First-principles data

At the r²SCAN level, Fe5CoPt4 intermetallic in #47 shows a Co magnetic moment of 1.92 Bohr magnetons.
According to r2SCAN+rVV10, Rb2MgSnSe4 in I-42m has a hole effective mass in the ab plane of 1.1 mₑ and a c-axis hole effective mass of 1.6 mₑ.
At the r2SCAN+rVV10 level, barium strontium lanthanum selenide (BaSr2LaSe4) in #10 shows a mean Ba Bader volume of 26.8 Å3, a mean Sr Bader volume of 19.8 Å3, a mean La Bader volume of 24.3 Å3 and a mean Se Bader volume of 39.1 Å3.
At the r2SCAN+rVV10 level, barium neodymium sulfide (BaNd2S4) in #62 shows an electron density-of-states effective mass of 0.59 mₑ, an effective conduction band density of states (300 K) of 1.1e+19 per cm³, an energy separation to the next conduction band of 0.28 eV, an effective mass (holes) of 1.1 mₑ, a hole DOS mass m_dh of 1.2 mₑ and a valence-band effective DOS at 300 K of 3.2e+19 per cm³.